Simulation summary

r²SCAN run on NiFe8 in C2/m, no. 12, (60-1) surface finished: work function = 4.90 eV
r²SCAN+rVV10 run on La3Si2O in P-1, no. 2, (100) surface finished: work function = 2.10 eV
r²SCAN run on Pd2AgAl in P4/mmm, (110) surface finished: work function = 4.55 eV
r²SCAN run on Ta3Mo2 in R-3m, (11-20) surface finished: work function = 4.70 eV
GGA-PBEsol run on CeB4 in P4/mbm, no. 127, (111) surface finished: work function = 3.00 eV
r²SCAN run on Co3Zr2Si5 in Ibam, no. 72, (010) surface finished: work function = 4.23 eV
r²SCAN run on Pd5Ca in P6/mmm, no. 191, (30-31) surface finished: work function = 4.29 eV
r²SCAN+rVV10 run on InGe6Te8 in R-3, no. 148, (0001) surface finished: work function = 5.16 eV
r²SCAN run on C15 Al2Ca in Fd-3m, no. 227, (210) surface finished: work function = 3.40 eV
r²SCAN run on Cu3NaSb2 in C2/m, no. 12, (001) surface finished: work function = 3.53 eV
r²SCAN+rVV10 run on ZrTe3 in P21/m, no. 11, (001) surface finished: work function = 5.01 eV
r²SCAN run on RuV3Zr2 in P63/mmc, no. 194, (10-10) surface finished: work function = 3.71 eV